First-principles data

Q: What does r²SCAN give for KBaP (space group P$\bar{6}$2m, No. 189)?
A: The formation energy is -0.83 eV/atom.

Q: What does r²SCAN give for Ba$_{2}$BiPaO$_{6}$ (space group R$\bar{3}$, No. 148)?
A: The formation energy is -2.97 eV/atom.

Task: estimate the r²SCAN result for Ce$_{5}$Sm$_{2}$O$_{13}$ (space group R3m, No. 160).
Answer: formation energy -3.68 eV/atom

Task: estimate the r²SCAN result for K$_{3}$Ba$_{3}$AsP$_{2}$ (space group P$\bar{6}$2m, No. 189).
Answer: formation energy -0.86 eV/atom

Task: estimate the r²SCAN result for KCO3 (space group P-1).
Answer: formation energy -1.54 eV/atom

Task: estimate the r2SCAN+rVV10 result for BaCa$_{2}$Cl$_{6}$ (space group P$\bar{3}$1m, No. 162).
Answer: formation energy -2.83 eV/atom

Q: What does r²SCAN give for NbNiSn (space group P6$_{3}$/mmc, No. 194)?
A: The formation energy is -0.17 eV/atom.

Task: estimate the r²SCAN result for CaGa2SbH2 (space group P1).
Answer: formation energy -0.38 eV/atom

Q: What does r²SCAN give for BaSiN$_{2}$ (space group Cccm, No. 66)?
A: The formation energy is -1.31 eV/atom.

Q: What does r2SCAN+rVV10 give for LiNbO3-type ZnSnO$_{3}$ (space group R3c, No. 161)?
A: The formation energy is -1.81 eV/atom.

Task: estimate the HSE result for IrPS (space group Pca2$_{1}$, No. 29).
Answer: formation energy -0.96 eV/atom

Task: estimate the r²SCAN result for VGeSb (space group P4/nmm).
Answer: formation energy -0.16 eV/atom

Q: What does r²SCAN give for Rb$_{2}$Te$_{3}$ (space group Cmc2$_{1}$, No. 36)?
A: The formation energy is -0.88 eV/atom.

Task: estimate the GGA-PBEsol result for LiPd2Cu (space group R-3m).
Answer: formation energy -0.22 eV/atom

Q: What does r2SCAN+rVV10 give for NbP (space group Fm$\bar{3}$m, No. 225)?
A: The formation energy is -0.72 eV/atom.

Task: estimate the r2SCAN+rVV10 result for KIn2S3 (space group P-3m1).
Answer: formation energy -0.95 eV/atom